* zinc blende Ga<sub>0.75</sub>Sc<sub>0.25</sub>N with compensating cation and N vacancies on 4.17% and 4.17% of their respective sites, stress-free, one quasi-random Ga34Sc12N46 cell: HSE06 on r²SCAN+rVV10 geometries (remark: not checked against measurements) energy relative to the wurtzite phase 84.6 meV per formula unit
* alpha-AlF3 in R-3c, interstitial W: DD-RSH-CAM (remark: a lower state may be missing; not converged with the cell's size; spin-orbit coupling matters here, and is left out; less sure for a partly filled d or f shell; the host's gap may be too wide; this method missed its lab check) transition level above valence band (0/-1) 12.20 eV, transition level below conduction band (0/-1) 3.32 eV, transition level above valence band (-1/-2) 13.44 eV, transition level below conduction band (-1/-2) 2.08 eV
* an isolated pair of neutral Li and Nb atoms, lowest electronic state found, spin-unrestricted: scalar-relativistic MP2 (remark: unlike r2SCAN's) net number of unpaired spins (0.2 Å apart) 2, net number of unpaired spins (0.25 Å apart) 2, net number of unpaired spins (0.45 Å apart) 0.00, net number of unpaired spins (0.5 Å apart) 0.00, net number of unpaired spins (1.3 Å apart) 0.00, net number of unpaired spins (1.4 Å apart) 0.00
* Si2N2O in Cmc21, C on N's site next to a vacancy of N, charge +3, spin 1/2, about C1 symmetry, nucleus: O with 2 Si at 1.62 to 1.63 Å, 2.79 Å from the atom with the most spin: HSE06 isotropic ¹⁷O hyperfine coupling a -5.52 MHz, axial ¹⁷O hyperfine coupling b (A∥ = a + 2b) -4.40 MHz, quadrupole coupling eQVzz/h of ¹⁷O -5.18 MHz, field-gradient asymmetry η 0.15, net spin on the atom (in its Voronoi cell) 0.025 electrons, net s spin on the atom (in its PAW sphere) 0.001 electrons